Computed values

Formula; Case; Method; Remark; Fragmentation energy at 0 K [eV]
the gas-phase dissociation NbPhF4⁺ → NbF4 + Ph⁺; -; ωB97M-V//ωB97X-D3(BJ); not checked against measurements; 1.62
gas-phase dissociation Cu(nacnac)(NCMe)⁻ → Cu(NCMe)⁻ (as loosely held pieces) + nacnac; NCMe: acetonitrile, nacnac: N,N'-dimethyl-2,4-pentanediiminato; ωB97M-V//ωB97X-D3(BJ); "not checked against measurements; the ion may have a lower form; the ion is at best metastable; a dipole-bound anion wouldn't show in this basis"; 2.63
the gas-phase dissociation V(SiH3)3⁻ (rearranged) → V(SiH3)2 + SiH3⁻; -; ωB97M-V//ωB97X-D3(BJ); not checked against measurements; 2.83
gas-phase dissociation FeCp(SiH3)(CO)⁺ (rearranged) → Fe(SiH3)(CO)⁺ (rearranged) + Cp; -; ωB97M-V//ωB97X-D3(BJ); "not checked against measurements; a ground state's spin is unsure; spin-contaminated"; 3.87
gas-phase dissociation CoCp(CO)(OH2)⁺ → Co(CO)(OH2) + Cp⁺; -; ωB97M-V//ωB97X-D3(BJ); not checked against measurements; 5.24
gas-phase dissociation Si(NH2)(NMe2)⁺ → Si(NH2) + NMe2⁺ (rearranged); -; ωB97M-V//ωB97X-D3(BJ); not checked against measurements; 1.57
gas-phase dissociation CoH(iPr-amd)⁻ → CoH + iPr-amd⁻; iPr-amd: N,N'-diisopropylacetamidinato; ωB97M-V//ωB97X-D3(BJ); not checked against measurements; 2.29
gas-phase dissociation Co(CO)2(NO)(NCMe)⁻ (in loosely held pieces) → Co(CO)(NO)(NCMe)⁻ (rearranged) + CO; NCMe: acetonitrile; ωB97M-V//ωB97X-D3(BJ); "not checked against measurements; the double hybrid and the other functionals disagree; the ion may have a lower form; spin-contaminated"; 1.20
gas-phase dissociation MnCp(CO)(SMe2)⁻ (in loosely held pieces) → Mn(CO)(SMe2) + Cp⁻; -; ωB97M-V//ωB97X-D3(BJ); "not checked against measurements; a ground state's spin is unsure; spin-contaminated"; 2.23
the gas-phase dissociation AsMe2(OSiMe3)⁻ (in loosely held pieces) → AsMe(OSiMe3) + CH3⁻; -; ωB97M-V//ωB97X-D3(BJ); "not checked against measurements; the ion is at best metastable"; 2.37
gas-phase dissociation Zr(OMe)4(NCMe)⁻ (rearranged) → Zr(OMe)3(NCMe) + OCH3⁻; NCMe: acetonitrile; ωB97M-V//ωB97X-D3(BJ); "not checked against measurements; the ion may have a lower form"; 2.91
gas-phase dissociation As(NH2)(NHtBu)2⁺ → As(NH2)(NHtBu)⁺ + NHtBu; -; ωB97M-V//ωB97X-D3(BJ); not checked against measurements; 1.29
the gas-phase dissociation Y(NHMe)3⁻ → Y(NHMe)2⁻ + NHMe; -; ωB97M-V//ωB97X-D3(BJ); not checked against measurements; 3.24
unimolecular decomposition of isolated MgCl(NiPr2)⁺ to Cl and a rearranged Mg(NiPr2)⁺ ion; -; ωB97M-V//ωB97X-D3(BJ); not checked against measurements; 4.07
the gas-phase dissociation WO2(NEt2)2⁺ → WO(NEt2)2 + O⁺; -; ωB97M-V//ωB97X-D3(BJ); not checked against measurements; 12.94
the gas-phase dissociation Co(CO)2(NO)(NMe3)⁺ → Co(CO)2(NMe3)⁺ + NO; -; ωB97M-V//ωB97X-D3(BJ); "not checked against measurements; spin-contaminated"; 0.78
gas-phase dissociation Cu(acac)(thf)⁺ → Cu(thf) + acac⁺ (rearranged); acac: acetylacetonato, thf: tetrahydrofuran; ωB97M-V//ωB97X-D3(BJ); not checked against measurements; 5.92
gas-phase dissociation TiCl4(thf)⁺ → TiCl3(thf)⁺ + Cl; thf: tetrahydrofuran; ωB97M-V//ωB97X-D3(BJ); not checked against measurements; 0.59
gas-phase dissociation Se(NEt2)(OH)⁻ → Se(OH) + NEt2⁻; -; ωB97M-V//ωB97X-D3(BJ); not checked against measurements; 1.77
gas-phase dissociation NMe2⁺ (rearranged) → MeN=CH2 + H⁺; parent molecule: dimethylaminyl radical; ωB97M-V//ωB97X-D3(BJ); not checked against measurements; 9.15
the gas-phase dissociation Zr(NMe2)3⁺ → Zr(NMe2)2 + NMe2⁺ (rearranged); -; ωB97M-V//ωB97X-D3(BJ); "not checked against measurements; a ground state's spin is unsure; spin-contaminated"; 4.43
the gas-phase dissociation SbH2(OtBu)⁻ → SbH2 + OtBu⁻; -; ωB97M-V//ωB97X-D3(BJ); not checked against measurements; 1.01
gas-phase dissociation Zn(dmp)2⁺ → Zn(dmp) + dmp⁺ (rearranged); dmp: 3-dimethylaminopropyl; ωB97M-V//ωB97X-D3(BJ); not checked against measurements; 1.77
gas-phase dissociation AlCl2(hmds)⁺ → AlCl(hmds)⁺ (rearranged) + Cl; hmds: bis(trimethylsilyl)amido; ωB97M-V//ωB97X-D3(BJ); not checked against measurements; 2.55